DFT results

With r2SCAN+D3(BJ), we obtain for SnPtS2Te2 (space group P3m1) (-1% biaxial strain in the (0001) plane) an a-axis lattice constant of 3.796 Å, a lattice parameter c of 12.08 Å, a mass per unit volume of 6.975 g/cc, an average distance from each atom to its closest neighbor of 2.634 Å, a minimum distance from Te to its nearest neighbors of 2.652 Å and a maximum distance from Te to its first-shell neighbors of 2.658 Å.